Simulation summary

Nb$_{2}$Ti$_{2}$C$_{3}$N (I4/mmm) by DFT (PBE) (remark: doubtful: it includes the strain energy of another functional's geometry) -> mixing enthalpy with respect to P4/mmm NbTiN$_{2}$ and P4/mmm NbTiC$_{2}$ -34.87 meV per atom